Calculated properties

VASP (PBEsol with hybrid band edges) gives GaAs grown at 900 °C (anion share 0.65) with Be at a doping level of 10^20 cm⁻³ (remark: in holes, at the solubility limit) a log₁₀(doping limit/cm⁻³) of 20.24.
VASP (PBEsol) predicts that a 4H-SiC sample with 10^18.7 aluminum impurity atoms per cubic centimeter, grown at an anion share of 1 and a temperature of 1600 °C (remark: in holes, at the solubility limit) has a log₁₀(doping limit/cm⁻³) of 19.63.